Task: estimate the PBEsol+SOC result for the (100) face of tetragonal LuMn₂Ge₂ [I4/mmm] (slab thickness = 3.8 Å).
Answer: density of states within about 0.2 eV of the Fermi energy 0.688 states/eV per atom, largest atomic spin magnetic moment 2.788 μB and maximum absolute local orbital moment 0.008 μB

Q: What does DFT (PBEsol) give for monoclinic MgAu₈Ga₂ [C2/m]?
A: The lowest ω_opt(Γ) (< 0 if imaginary) is 32.20 cm^-1.

Task: estimate the rSCAN result for the (100) face of tetragonal Mg₅S₄Se [I4/mmm] (slab thickness = 7.4 Å) (remark: doubtful: it includes the strain energy of another functional's geometry).
Answer: surface energy 0.89 J/m^2

Task: estimate the vdW-DF-cx result for tetragonal Ti₄VGe₃ [I4/mcm].
Answer: density of states within about 0.4 eV of the Fermi energy 0.877 states/eV per atom

Task: estimate the DFT-LDA result for the (11-20) face of trigonal BaNbRhO₆ [P312] (slab thickness = 7.9 Å) (remark: doubtful: the gap is so narrow that the bands may be crossed or inverted).
Answer: computed energy gap 0.12 eV

Task: estimate the hybrid DFT (HSE06) result for a neutral Ag-site vacancy (site 3 of 3) in orthorhombic Ag₂SnSe₃ [Fdd2] (calculated in a cell of 24 atoms).
Answer: computed maximum bandgap in the neighbourhood of the Fermi energy 0.422 eV and computed gap between the highest occupied and lowest unoccupied levels 0.000 eV
Experiment gives undoped Ag2SnSe3 (phase not stated) a band gap of 0.81 eV (293 K, photoelectric measurements).

Q: What does DFT (r2SCAN) give for the (010) face of monoclinic Rb₂Cu₂ZrS₄ [C2/m] (slab thickness = 3.8 Å)?
A: The mean nearest-neighbour distance is 2.472 Å, the vertical distance between the film's topmost and bottommost nuclei is 3.989 Å and the min. internuclear distance is 2.195 Å.

Task: estimate the DFT (r2SCAN) result for B incorporated on the C sublattice (next to 3 Nb and 3 W) in trigonal Ta₃Nb₃W₂C₄ [P3m1] (substituted fraction x = 1/16).
Answer: lattice parameter along the a axis 3.107 Å, c-axis length 19.50 Å, average of the 6 shortest interatomic distances from the doping site 2.185 Å and relative change in mean atomic volume 0.274 %

Task: estimate the DFT (r2SCAN) result for tetragonal In₂GaAs₃ [I-4m2].
Answer: lattice parameter along the a axis 4.211 Å and c-axis length 17.94 Å

Q: What does DFT (r2SCAN) give for orthorhombic MgHg₃SeTe₃ [Pmm2]?
A: The bulk modulus K is 41 GPa.

Task: estimate the DFT (PBEsol) result for neutral As on the Nb site (site 3 of 5) in monoclinic TaNb₇AsP₇ [P2] (calculated in a cell of 32 atoms).
Answer: density of states within about 0.4 eV of the Fermi energy 0.353 states/eV per atom

Q: What does PET-OMat-S (machine-learned potential) give for tetragonal Hf₅TiRh₄ [P4/mmm]?
A: The modulus of rigidity (Hill average) is 29.93 GPa, the Young's modulus (Voigt–Reuss–Hill average) is 84.34 GPa, the elastic constant C11 is 182.3 GPa, the elastic constant C12 is 174.3 GPa, the elastic constant C13 is 118.8 GPa and the elastic constant C33 is 206.6 GPa.

Q: What does r2SCAN+rVV10 give for Hf substituting for Ag in AgBC4N4 [P-43m] (1 in 4)?
A: The computed maximum bandgap in the neighbourhood of the Fermi energy is 2.808 eV.

Q: What does DFT (PBEsol) give for the (11-20) surface of MnFeCoNi [P3m1] (7.3 Å film) (remark: doubtful: the cells may differ in a second way, such as a distortion that only some of them made, so their differences needn't come from the stated change)?
A: The mean nearest-neighbour distance is 2.355 Å and the vertical distance between the film's topmost and bottommost nuclei is 6.364 Å.

Q: What does optPBE-vdW give for a neutral P-on-N antisite (site 2 of 2) in Al6N2P3As [Cm] (36-atom cell, from the pure elements) (remark: doubtful: it includes the strain energy of another functional's geometry)?
A: The E_form is 1.56 eV.

Q: What does DFT (r2SCAN) give for the (110) face of tetragonal Ti₂CoPd [P4/mmm] (slab thickness = 4.0 Å) (remark: doubtful)?
A: The density of states within about 0.2 eV of the Fermi energy is 0.812 states/eV per atom, the spin polarisation in the vicinity of the Fermi level is 19.07 % and the largest atomic spin magnetic moment is 1.109 μB.